Simulation summary

Ir5Ni (P4/mmm), +2% biaxial strain in the (110) plane
functional: PBEsol+DMFT
largest lasting moment of a d shell in the paramagnet: 0.152 μB
largest instantaneous moment of a d shell: 1.071 μB
mass enhancement of the quasiparticles: 1.128

tetragonal Y3Ru2In (P4/mmm)
functional: PBEsol+DMFT
largest lasting moment of a d shell in the paramagnet: 0.061 μB
largest instantaneous moment of a d shell: 1.456 μB
mass enhancement of the quasiparticles: 1.069

ScNiF6 (R-3), at 6 GPa
functional: PBEsol+DMFT
largest lasting moment of a d shell in the paramagnet: 2.803 μB
largest instantaneous moment of a d shell: 2.833 μB

tetragonal Nb2Pb (I4/mmm)
functional: PBEsol+DMFT
largest lasting moment of a d shell in the paramagnet: 0.091 μB
largest instantaneous moment of a d shell: 1.753 μB
mass enhancement of the quasiparticles: 1.122

trigonal W5Mo (P-3m1)
functional: PBEsol+DMFT
largest lasting moment of a d shell in the paramagnet: 0.000 μB
largest instantaneous moment of a d shell: 1.714 μB
mass enhancement of the quasiparticles: 1.016

D03-ordered Fe3Al, (001) in-plane biaxial strain of +1%
functional: PBEsol+DMFT
largest lasting moment of a d shell in the paramagnet: 2.253 μB
largest instantaneous moment of a d shell: 2.568 μB

orthorhombic Zr2Ti3VO2 (Imm2)
functional: PBEsol+DMFT
largest lasting moment of a d shell in the paramagnet: 0.393 μB
largest instantaneous moment of a d shell: 1.956 μB
mass enhancement of the quasiparticles: 1.232

shandite-type Ni3In2Se2, pressure: 4 GPa
functional: PBEsol+DMFT
largest lasting moment of a d shell in the paramagnet: 0.066 μB
largest instantaneous moment of a d shell: 0.975 μB
mass enhancement of the quasiparticles: 1.274

CaMn2Bi2 (I4/mmm), at 0.5 GPa
functional: PBEsol+DMFT
largest lasting moment of a d shell in the paramagnet: 4.671 μB
largest instantaneous moment of a d shell: 4.709 μB

hexagonal Ti3Ir2CoAl3 (P-62m)
functional: PBEsol+DMFT
largest lasting moment of a d shell in the paramagnet: 0.327 μB
largest instantaneous moment of a d shell: 1.576 μB
mass enhancement of the quasiparticles: 1.447

cubic Nb3Co (Pm-3n)
functional: PBEsol+DMFT
largest lasting moment of a d shell in the paramagnet: 0.262 μB
largest instantaneous moment of a d shell: 1.738 μB
mass enhancement of the quasiparticles: 1.289

rhombohedral Ge2MnSe4 (R-3m), pressure: 2 GPa
functional: PBEsol+DMFT
largest lasting moment of a d shell in the paramagnet: 3.846 μB
largest instantaneous moment of a d shell: 3.978 μB

orthorhombic Hf2TiN3 (Immm)
functional: PBEsol+DMFT
largest lasting moment of a d shell in the paramagnet: 0.172 μB
largest instantaneous moment of a d shell: 1.468 μB
mass enhancement of the quasiparticles: 1.169

tetragonal TaTiSi2P2 (P4mm)
functional: PBEsol+DMFT
largest lasting moment of a d shell in the paramagnet: 0.053 μB
largest instantaneous moment of a d shell: 1.604 μB
mass enhancement of the quasiparticles: 1.040

Co4Pd (Immm)
functional: PBEsol+DMFT
largest lasting moment of a d shell in the paramagnet: 1.303 μB
largest instantaneous moment of a d shell: 1.781 μB
mass enhancement of the quasiparticles: 3.288

Hf2Mo (Cmcm), +2% uniaxial strain along [010]
functional: PBEsol+DMFT
largest lasting moment of a d shell in the paramagnet: 0.164 μB
largest instantaneous moment of a d shell: 1.725 μB
mass enhancement of the quasiparticles: 1.071

trigonal Cd3Cu3S2Se4 (P-3m1)
functional: PBEsol+DMFT
largest lasting moment of a d shell in the paramagnet: 0.028 μB
largest instantaneous moment of a d shell: 0.500 μB
mass enhancement of the quasiparticles: 1.011

tetragonal VB (I4_1/amd)
functional: PBEsol+DMFT
largest lasting moment of a d shell in the paramagnet: 0.058 μB
largest instantaneous moment of a d shell: 1.765 μB
mass enhancement of the quasiparticles: 1.177

tetragonal FeCoNi2 (P4/mmm), biaxially strained by +2% in the (001) plane, cell otherwise fixed
functional: PBEsol+DMFT
largest lasting moment of a d shell in the paramagnet: 2.479 μB
largest instantaneous moment of a d shell: 2.725 μB

tetragonal ordered MgMnSi0.25Ge0.75 (I4mm)
functional: PBEsol+DMFT
largest lasting moment of a d shell in the paramagnet: 2.879 μB
largest instantaneous moment of a d shell: 3.198 μB

Ag4TiTe4 (I-42m)
functional: PBEsol+DMFT
largest lasting moment of a d shell in the paramagnet: 0.027 μB
largest instantaneous moment of a d shell: 1.615 μB

triclinic CuSeO3 (P-1)
functional: PBEsol+DMFT
remark: not the ground state
largest lasting moment of a d shell in the paramagnet: 0.865 μB
largest instantaneous moment of a d shell: 0.944 μB

orthorhombic IrCo2Al3 (Cmmm)
functional: PBEsol+DMFT
largest lasting moment of a d shell in the paramagnet: 0.192 μB
largest instantaneous moment of a d shell: 1.334 μB
mass enhancement of the quasiparticles: 1.408

orthorhombic TaVAu6 (Cmmm)
functional: PBEsol+DMFT
largest lasting moment of a d shell in the paramagnet: 3.003 μB
largest instantaneous moment of a d shell: 3.260 μB

tetragonal Y4FeRuNi2 (I4/mmm)
functional: PBEsol+DMFT
largest lasting moment of a d shell in the paramagnet: 1.207 μB
largest instantaneous moment of a d shell: 2.048 μB
mass enhancement of the quasiparticles: 1.677

trigonal CrGa2S4 (P-3m1), biaxially strained by +1.5% in the (0001) plane, cell otherwise fixed
functional: PBEsol+DMFT
largest lasting moment of a d shell in the paramagnet: 3.905 μB
largest instantaneous moment of a d shell: 4.025 μB

Co2ZnSn (Fm-3m), +2.4% biaxial strain in the (110) plane, other dimensions held
functional: PBEsol+DMFT
largest lasting moment of a d shell in the paramagnet: 0.326 μB
largest instantaneous moment of a d shell: 1.383 μB
mass enhancement of the quasiparticles: 1.744

orthorhombic Sr2IrPdN2 (Pmmm)
functional: PBEsol+DMFT
largest lasting moment of a d shell in the paramagnet: 0.067 μB
largest instantaneous moment of a d shell: 0.743 μB
mass enhancement of the quasiparticles: 1.030

tetragonal RbFe2As2 (I4/mmm)
functional: PBEsol+DMFT
largest lasting moment of a d shell in the paramagnet: 1.295 μB
largest instantaneous moment of a d shell: 2.166 μB
mass enhancement of the quasiparticles: 3.098

tetragonal WMnCoGa (I4/mmm)
functional: PBEsol+DMFT
largest lasting moment of a d shell in the paramagnet: 0.301 μB
largest instantaneous moment of a d shell: 1.912 μB
mass enhancement of the quasiparticles: 1.377

tetragonal SrNiGaGe2 (I4mm), cell parameters taken from SrNiSnGe2
functional: PBEsol+DMFT
largest lasting moment of a d shell in the paramagnet: 0.042 μB
largest instantaneous moment of a d shell: 0.982 μB
mass enhancement of the quasiparticles: 1.100

rhombohedral MnSiO3 (R-3), (0001) in-plane biaxial strain of -0.8%
functional: PBEsol+DMFT
largest lasting moment of a d shell in the paramagnet: 4.841 μB
largest instantaneous moment of a d shell: 4.856 μB